Computed values

## Y<sub>2</sub>Rb<sub>2</sub>TeS<sub>3</sub> [#156]
HSE06 results
calculated direct gap E<sub>g</sub>^dir: 2.68 eV
calculated E<sub>g</sub> (with SOC): 1.47 eV
calculated direct band gap with SOC: 2.45 eV

## RbLiZnH<sub>4</sub> (rubidium lithium zinc hydride) [#11]
r²SCAN results
electron DOS mass m<sub>de</sub>: 1.7 m0
effective density of states at the conduction band edge at 300 K: 5.4e+19 cm⁻³
ΔE to next CB: 0.16 eV
hole mass: 3.9 m0
m<sub>h</sub>* (DOS): 6.5 m0
valence band effective density of states N<sub>v</sub> at 300 K: 4.2e+20 cm⁻³